Pd6Pt2Al (C2/m)
functional: DFT-r2SCAN
reflectivity (450 nm): 62 %
reflectivity (550 nm): 65 %
reflectivity (633 nm): 68 %
reflectivity (650 nm): 69 %